r2SCAN gives a neutral Cu vacancy in CaCuF4 (I4/mcm) (Cu-rich) a formation enthalpy of 5.5 eV.
r²SCAN with HSE06 band edges gives a F-on-O substitution (FO) in celestine (SrSO₄) (4c site (0.2, 0.25, 0.54), most favorable growth conditions for this defect) a charge-state +1 formation energy (EF at the VB maximum) of -2.08 eV, a charge-state 0 formation energy (EF at the VB maximum) of 1.20 eV and a charge-state -1 formation energy (EF at the VB maximum) of 4.79 eV.
r²SCAN with HSE06 band edges gives a native Y interstitial (Yᵢ) in yttrium tungsten nitride YWN₃ (C2/c) (remark: further charges may be stable) a number of unpaired electrons (q = +3) of 0.00, a number of unpaired electrons (q = +2) of 1 and a number of unpaired electrons (q = +1) of 0.00.
HSE06 predicts that the (100) face of barium indium niobium oxide BaInNbO₅ (C2/c) (O-terminated, with O and BaInNbO beneath, from the bulk band edges) has an electron affinity (EA) of 2.9 eV.